antiparallel bilayer of CdI2-type ZnBr2 on ZrSe2 in AbC CbA stacking, bottom-up stacking notation, uppercase anions, strained into a commensurate 1×1 cell; rev-vdW-DF2 (remark: not checked against measurements); ΔV (top vacuum − bottom vacuum) 128.5 mV
zinc-blende ZnS [F-43m], Pb on Zn's site; DD-RSH-CAM; nearest-neighbour Pb–S distance, charge state +2 2.48 Å; Pb off-site displacement, q = +2 0.05 Å; nearest-neighbour Pb–S distance, charge state +1 2.59 Å; Pb off-site displacement, q = +1 0.04 Å; nearest-neighbour Pb–S distance, charge state 0 2.68 Å; Pb off-site displacement, q = 0 0.23 Å
Co2Si [Pnma], randomly placed Si vacancies, 12.0 per 100 lattice sites, or 36% of the Si sites, begun with parallel moments, atoms at rest, averaged over directions; r²SCAN + Kubo-Greenwood on PBEsol geometries (remark: may be somewhat high, as the method gives the perfect crystal a resistivity too; unreliable and perhaps mostly an artifact, as the method gives even the perfect crystal a sizable resistivity; the host has few or slow carriers, so it may be off severalfold; any ferromagnetism of this host is weak, and may not be real; the lattice partly rebuilt itself on relaxing; a cell changed shape, which a film might not allow; not fully relaxed; this functional tends to overestimate metals' moments); single-spin-channel residual resistivity ρ_0 (spin parallel to the initial magnetisation) 160 μΩ·cm; residual electrical resistivity of the down-spin subband alone (initial moments taken as spin up) 450 μΩ·cm
bare a-Al₂O₃ surface, one impact of a neutral 25 eV Ar atom, at normal incidence, aim 0.1 Å from the highest Al, passing 0.10 Å from Al 0.5 Å beneath the top and 1.69 Å from O at the top, slab at T = 0 K; r²SCAN molecular dynamics (remark: one trajectory, not a mean; a learned potential made the glass); maximum depth d_max of Ar below the topmost host atom (negative above it) -0.66 Å; projectile–Al d_min over the whole run 1.48 Å; projectile–O d_min over the whole run 2.06 Å; energy of the most energetic Al recoil in the target 15.64 eV; energy of the most energetic O recoil in the target 5.04 eV
the reaction COOH* → CO* + OH* on Si/Ti-terminated C54-TiSi2(131) (axes a < b < c); harmonic transition-state theory on RPBE//rev-vdW-DF2; log10 of the forward rate coefficient in s⁻¹ at 200 °C 9.3; log10 of the forward rate coefficient in s⁻¹ at 300 °C 10.1; log10 of the forward rate coefficient in s⁻¹ at 400 °C 10.7; log₁₀(k_−1/s⁻¹), reverse step, per site with θ = 1 for each reacting adsorbate, T = 300 °C -3.8
C [Fd3̄m, No. 227], platinum on a lattice site, charge -1, spin 3/2, about Td symmetry, nucleus: C with 4 C at 1.54 Å, 4.62 Å from the atom with the most spin, mean of 4 alike; r²SCAN on HSE06 geometries (remark: in a test radical the isotropic part was over 25% off the all-electron value); isotropic ¹³C hyperfine coupling constant 3.02 MHz; dipolar part of the ¹³C hyperfine interaction, (A∥ − A_iso)/2 0.12 MHz
In cluster with 6 atoms on Ag(111), no reaction with the surface; DFT (PBEsol) (remark: the same calculation in r2SCAN+rVV10 missed its lab check; a larger cell may hold a lower, longer shape); energy of the non-flat (heaped or upright) geometry referenced to the flat-lying geometry 0.70 eV
single germanium vacancy near the boundary between SiO₂ and (110) Si₀.₇₅Ge₀.₂₅ pseudomorphically strained to silicon, distance into Si₀.₇₅Ge₀.₂₅ from interface 2: 6.5 Å, first coordination shell of 1 Ge and 3 Si; HSE06 hybrid DFT (remark: one site in one model); net spin moment of the cell at charge -2 0.00 μ_B; d_min(Si–Si) across the vacancy, q = -2 2.79 Å